Computed values

r2SCAN meta-GGA gives LaHgO2Br (space group P21/m) a hole mass (at 19° from c) of 1.9 m_e, a hole mass (along b) of 3.2 m_e and a hole mass (at 19° from the normal to the bc plane) of 3.3 m_e.